With harmonic transition-state theory on r2SCAN+rVV10//rev-vdW-DF2, we obtain for the surface reaction RuCl2(CO)3(ads) + B(ads) → RuCl(CO)3(ads) + BCl(ads) on Ru(0001) (remark: the same calculation in rev-vdW-DF2 missed its lab check on barriers; a ligand is bound by another atom than usual) a log10(k_rev/s⁻¹) at 300 °C, per site at unit coverages of 2.3. Calculations on the reaction Si2H6* → 2 SiH3* on Ni/Si-terminated NiSi(111) precovered with 1.9 (Cp) per nm² (cell cross-section 1.54 nm^2) with harmonic transition-state theory on RPBE//rev-vdW-DF2 (remark: only an estimate, as no saddle converged) yield a log10(k_rev/s⁻¹) at 300 °C, per site at unit coverages of -7.3 and a log₁₀ of the reaction probability per gas-surface collision at 300 °C, without blocking by the layer of -12.5. With harmonic transition-state theory on r2SCAN+rVV10//rev-vdW-DF2, we obtain for the reaction CH3CH2I* → C2H5* + I* on Mo(110) precovered with 4.5 N(CH3)2 per nm² (1.12 nm² cell) (remark: the same calculation in rev-vdW-DF2 missed its lab check on clean surfaces' barriers; the layer rearranges into a higher form than its reference, and a lower one may exist; the barrier may be too low, as DFT didn't follow the whole path) a log10(k_rev/s⁻¹) at 300 °C, per site at unit coverages of -2.6. Calculations on MoCl(ads) → Mo(ads) + Cl(ads) on Mo3Si(110) (Si termination) with 5.9 Si nm⁻² preadsorbed (cell cross-section 1.35 nm^2) with harmonic transition-state theory on optB88-vdW//rev-vdW-DF2 (remark: the same calculation in rev-vdW-DF2 missed its lab check on clean surfaces' barriers; the surface itself rearranges; the products may have a lower form, or attract) yield a log10(k_rev/s⁻¹) at 300 °C, per site at unit coverages of 12.9. With harmonic transition-state theory on RPBE//rev-vdW-DF2, we obtain for the reaction Ni(tmeda)Cl* + AlH(CH3)2Cl* → Ni(tmeda)(CH3)Cl* + AlH(CH3)Cl* on Al-terminated Ni2Al3(10-11) (tmeda: tetramethylethylenediamine) (remark: a bond is so stretched that an adsorbate may be little more than its pieces; the barrier may be far too high, as the path may not begin at the reactant's lowest pose) a log10(k_rev/s⁻¹) at 300 °C, per site at unit coverages of 1.5. Calculations on hfac ligand loss from Ir(hfac)(CO)* to give Ir(CO)* and hfac* on Ir(100) (hfac: hexafluoroacetylacetonate) with harmonic transition-state theory on rev-vdW-DF2 (remark: this method missed its lab check on barriers; the barrier may be too low, as DFT didn't follow the whole path) yield a log10(k_rev/s⁻¹) at 300 °C, per site at unit coverages of 5.7. Calculations on SiI3N(CH3)2* → N(CH3)2* + SiI3* on the Sc/Si-terminated ScSi(010) surface (lattice parameters c < a < b) with harmonic transition-state theory on r2SCAN+rVV10//rev-vdW-DF2 (remark: the same calculation in rev-vdW-DF2 missed its lab check on barriers; it probably has a faster way to split; only an estimate, as no saddle converged; a reactant or product has no intact minimum) yield a log10(k_rev/s⁻¹) at 300 °C, per site at unit coverages of -9.8. Calculations on the reaction Si2H6* → 2 SiH3* on Rh(111) precovered with 1.3 hfac per nm² (1.57 nm² cell, hfac: hexafluoroacetylacetonate) with harmonic transition-state theory on r2SCAN+rVV10//rev-vdW-DF2 (remark: the same calculation in rev-vdW-DF2 missed its lab check on clean surfaces' barriers; the path may rise further; only an estimate, as no saddle converged; the slab's lower magnetic state isn't used; further bonds break past the saddle) yield a log10(k_rev/s⁻¹) at 300 °C, per site at unit coverages of -35.4 and a log₁₀ of the reaction probability per gas-surface collision at 300 °C, without blocking by the layer of -2.5. Calculations on the dissociation of SiI3N(CH3)2* into SiI2N(CH3)2* and I* on the Si-terminated HfSi(210) surface (lattice parameters b < c < a) with harmonic transition-state theory on optB88-vdW//rev-vdW-DF2 (remark: the same calculation in rev-vdW-DF2 missed its lab check on barriers; it probably has a faster way to split; further bonds break past the saddle) yield a log10(k_rev/s⁻¹) at 300 °C, per site at unit coverages of 1.4 and a log10 of the reactive uptake coefficient per gas-surface collision at T = 300 °C of 0.0. With harmonic transition-state theory on r2SCAN+rVV10//rev-vdW-DF2, we obtain for the surface reaction AlH(CH3)2(a) → AlH(CH3)(a) + CH3(a) on Al-terminated θ-CuAl2(001) in the presence of preadsorbed I (6.8 atoms nm⁻²) (cell cross-section 1.46 nm^2) (remark: the same calculation in rev-vdW-DF2 missed its lab check on clean surfaces' barriers; the surface itself rearranges) a log10(k_rev/s⁻¹) at 300 °C, per site at unit coverages of 3.1 and a log₁₀ of the reaction probability per gas-surface collision at 300 °C, without blocking by the layer of -5.2. Calculations on Cl transfer to the surface (SiH3Cl* → SiH3* + Cl*) on the Si-terminated TaSi2(10-12) slab with a preadsorbed I layer of 6.5 atoms nm⁻² (cell cross-section 1.53 nm^2) with harmonic transition-state theory on rev-vdW-DF2 (remark: this method missed its lab check on clean surfaces' barriers; the surface itself rearranges; the layer rearranges into a higher form than its reference, and a lower one may exist; an adsorbed state may be short-lived; the barrier may be far too high, as the path may not begin at the reactant's lowest pose; the search may have missed a lower arrangement of the layer) yield a log10(k_rev/s⁻¹) at 300 °C, per site at unit coverages of 6.4. With harmonic transition-state theory on optB88-vdW//rev-vdW-DF2, we obtain for the reaction Mo(NH)(PF3)4* → Mo(PF3)4* + NH* on Mo/N-terminated β-Mo2N(001) (remark: the same calculation in rev-vdW-DF2 missed its lab check on barriers; further bonds break past the saddle) a log10(k_rev/s⁻¹) at 300 °C, per site at unit coverages of 5.8.